Simulation summary

Within r2SCAN+rVV10, tetragonal Cu$_2$BeSiTe$_4$ (I$\bar{4}$2m, tetragonal) is found to have a rms displacement along one axis at 0 K (Cu) of 0.050 Å, a rms displacement along one axis at 0 K (Be) of 0.073 Å, a rms displacement along one axis at 0 K (Si) of 0.050 Å and a rms displacement along one axis at 0 K (Te) of 0.038 Å.

orthorhombic YBO$_3$ (Cmcm, orthorhombic) was studied in r²SCAN, where its rms displacement along one axis at 0 K (Y) equals 0.034 Å, its rms displacement along one axis at 0 K (B) equals 0.049 Å and its rms displacement along one axis at 0 K (O) equals 0.052 Å.

Within r²SCAN, RbAg3S2 (C2/m) is found to have a rms displacement along one axis at 0 K (Rb) of 0.056 Å, a rms displacement along one axis at 0 K (Ag) of 0.053 Å and a rms displacement along one axis at 0 K (S) of 0.059 Å.

Within r2SCAN+rVV10, Zr3TiS8 (R-3m) is found to have a rms displacement along one axis at 0 K (Zr) of 0.044 Å, a rms displacement along one axis at 0 K (Ti) of 0.052 Å and a rms displacement along one axis at 0 K (S) of 0.051 Å.

orthorhombic Ti$_2$Pd$_3$ (Cmcm, orthorhombic) was studied in r²SCAN, where its rms displacement along one axis at 0 K (Ti) equals 0.044 Å and its rms displacement along one axis at 0 K (Pd) equals 0.039 Å.

Within r²SCAN, monoclinic Y$_2$ScAlO$_6$ (P2$_1$/c, monoclinic) is found to have a rms displacement along one axis at 0 K (Y) of 0.035 Å, a rms displacement along one axis at 0 K (Sc) of 0.038 Å, a rms displacement along one axis at 0 K (Al) of 0.042 Å and a rms displacement along one axis at 0 K (O) of 0.053 Å.

orthorhombic Gd(SO$_4$)F (Pnma, orthorhombic) was studied in r²SCAN, where its rms displacement along one axis at 0 K (Gd) equals 0.031 Å, its rms displacement along one axis at 0 K (S) equals 0.041 Å, its rms displacement along one axis at 0 K (O) equals 0.064 Å and its rms displacement along one axis at 0 K (F) equals 0.071 Å.

Within r2SCAN+U+rVV10, TlMnCl3 (Pnma) is found to have a rms displacement along one axis at 0 K (Tl) of 0.046 Å, a rms displacement along one axis at 0 K (Mn) of 0.053 Å and a rms displacement along one axis at 0 K (Cl) of 0.060 Å.